Calculated properties

At the PBE+D3(BJ) level, W3NbSe2S2Te4 (#6) shows a mean nearest-neighbour (NN) distance of selenium for a coordination number of 3 of 2.554 Å and a mean nearest-neighbour (NN) distance of sulfur for a coordination number of 3 of 2.424 Å. According to DFT (r2SCAN), the (001) surface of rutile HfO2 (P42/mnm) (4.8 Å film) has an E_vac − E_CBM of 1.9 eV. In the lab, HfO2 (phase not stated) shows an electron affinity of 2.5 eV. At the DFT-PBEsol level, substitutional Ge on the Sb site in Al2Ga2As3Sb (#25) (1 out of 4) shows a calculated largest gap near EF of 0.270 eV and a calculated HOMO-LUMO gap of 0.000 eV. According to DFT-PBEsol, the (11-20) surface plane of Cd3S2Se (#156) (8.5 Å thick) (remark: doubtful: it includes the strain energy of another functional's geometry) has a surface energy of 0.4 J/m^2. At the DFT-PBE level, Sc2GaAlO6 (R3) (remark: doubtful) shows a hole conductivity effective mass (directional harmonic mean) of 1.321 m_0. According to DFT (r2SCAN), the (001) surface plane of SnInAu (#12) (11.6 Å thick) has a work function φ of 4.2 eV. At the DFT-PBEsol level, substitutional Si on the N site in γ-Li3BN2 (1 out of 8) shows an energy of substitution of 4.7 eV. At the vdW-DF-cx level, In2Ga2AsSb3 (#8) shows a V/N of 31 A^3/atom.